Calculated properties

When CoSi(BO3)2 (space group R-3) is calculated with r2SCAN+U, the bulk modulus B_0 is 198 GPa.

When Zn2(HPO3)2·5H2O (space group P-1) is calculated with r2SCAN meta-GGA, the bulk modulus B_0 is 27 GPa.

We ran r2SCAN+rVV10 on Hf(SeO3)2 (space group R3) and found that its bulk modulus B_0 is 29 GPa.

When CuMgVO4 (space group Cmcm) is calculated with r2SCAN meta-GGA, the bulk modulus B_0 is 130 GPa.

When ScHfAg2Sn2 (space group P3m1) is calculated with r2SCAN meta-GGA, the bulk modulus B_0 is 93 GPa.

We ran r2SCAN meta-GGA on Ba3SrMg (space group C2/m) and found that its bulk modulus B_0 is 10 GPa.

We ran r2SCAN meta-GGA on Y5HfRh6 (space group Immm) and found that its bulk modulus B_0 is 125 GPa.

When Sr2CaV2O8 (space group R-3m) is calculated with r2SCAN meta-GGA, the bulk modulus B_0 is 94 GPa.

When Ti6PtZn (space group Pm-3) is calculated with r2SCAN meta-GGA, the bulk modulus B_0 is 138 GPa.

When La2AuSi (space group Amm2) is calculated with r2SCAN meta-GGA, the bulk modulus B_0 is 64 GPa.

We ran r2SCAN meta-GGA on LaRh2Sb (space group R-3m) and found that its bulk modulus B_0 is 96 GPa.

When BaGaN (space group C2/m) is calculated with r2SCAN meta-GGA, the bulk modulus B_0 is 47 GPa.

We ran r2SCAN meta-GGA on Ti3Ni4Si4 (space group Immm) and found that its bulk modulus B_0 is 188 GPa.

When Mg5NiPt6 (space group Immm) is calculated with r2SCAN meta-GGA, the bulk modulus B_0 is 149 GPa.

When ZnSnAs2 (space group P-4m2) is calculated with r2SCAN+rVV10, the bulk modulus B_0 is 66 GPa.

We ran r2SCAN meta-GGA on HfNb6Sn6 (space group P6/mmm) and found that its bulk modulus B_0 is 120 GPa.

We ran r2SCAN meta-GGA on BaRh3Ga2 (space group P6/mmm) and found that its bulk modulus B_0 is 126 GPa.

We ran r2SCAN meta-GGA on LaIr2Al2 (space group I4/mmm) and found that its bulk modulus B_0 is 120 GPa.

When Mg3Ag7In2 (space group I4/mmm) is calculated with r2SCAN meta-GGA, the bulk modulus B_0 is 82 GPa.

We ran r2SCAN meta-GGA on Nb5N6 (space group P63/mcm) and found that its bulk modulus B_0 is 288 GPa.

We ran r2SCAN meta-GGA on BaIrAsF (space group P4/nmm) and found that its bulk modulus B_0 is 87 GPa.

We ran r2SCAN+rVV10 on Y6Se3S2 (space group R-3m) and found that its bulk modulus B_0 is 81 GPa.

When Co2(TeO3)F2 (space group Pnma) is calculated with r2SCAN+U, the bulk modulus B_0 is 81 GPa.

We ran r2SCAN meta-GGA on MnFeRuGe (space group F-43m) and found that its bulk modulus B_0 is 161 GPa.

When C6H15NO2 (space group P-1) is calculated with r2SCAN+rVV10, the bulk modulus B_0 is 12 GPa.

When La2Pd4CuZn3 (space group P-4m2) is calculated with r2SCAN meta-GGA, the bulk modulus B_0 is 102 GPa.

We ran r2SCAN meta-GGA on BaZn3 (space group R-3m) and found that its bulk modulus B_0 is 43 GPa.

When BaPd2Ge2 (space group Cmcm) is calculated with r2SCAN meta-GGA, the bulk modulus B_0 is 56 GPa.

We ran r2SCAN meta-GGA on CdAu2F8 (space group P4/mcc) and found that its bulk modulus B_0 is 26 GPa.

When ordered Cs0.375Rb0.625H (space group R-3m) is calculated with r2SCAN+rVV10, the bulk modulus B_0 is 12 GPa.

When Y2Pt6B (space group R-3m) is calculated with r2SCAN meta-GGA, the bulk modulus B_0 is 190 GPa.

We ran r2SCAN+U on AcMn3Cr4O12 (space group Im-3) and found that its bulk modulus B_0 is 213 GPa.